Calculated properties

r2SCAN meta-GGA gives tetragonal La2IrGa7 in P-4m2 an ωp of 3.20 eV, a root mean square (RMS) electron velocity on the Fermi surface of 4.42 ×10⁵ m/s, a ρλ of 23.0 ×10⁻¹⁶ Ω m², a minimum unscreened plasma frequency of 2.24 eV, a ħω_p (max) of 3.59 eV and a ρ × λ (best axis) of 18.6 ×10⁻¹⁶ Ω m².